Within CHGNet 0.3.0 (machine-learned potential), Cu₃Ni (Pm-3m) (on the lattice of PtCu3) is found to have a lowest optical phonon frequency at Γ (imaginary shown as negative) of 86.23 cm-1.

Within DFT (r2SCAN), MgGeN2 (R3m) (+1.5% biaxial strain in the (0001) plane) is found to have an average volume per atom of 12.2 Å^3/atom.

Within hybrid DFT (HSE06), Ba4AlFeNb2O12 (Amm2) (+4.5% uniaxial strain along [010]) is found to have a theoretical band gap of 1.60 eV.

ClCs₄F₂I (P4/mbm) was studied in DFT (r2SCAN) (remark: doubtful: it includes the strain energy of another functional's geometry), where its configurational energy (P4/m ordering taken as zero) equals 8.964 meV per atom.

Within DFT-PBE, orthorhombic Al₆Mn is found to have a near-Fermi-level density of states (DOS, window half-width ≈ 0.4 eV) of 0.339 states/eV per atom.

SSeZn₂ (P3m1) was studied in PET-MAD-S 1.6 (machine-learned potential) (remark: without LO-TO splitting), where its ω_max(Γ) equals 327 cm-1.

Within DFT-PBE, Ti2YScO6 (P3m1) (at 3 GPa) is found to have a relative change in volume ΔV/V0 of -2.051 %.

AlGa₂NP₂ (Imm2) was studied in PW91, where its average volume per atom equals 17.1 Å^3/atom.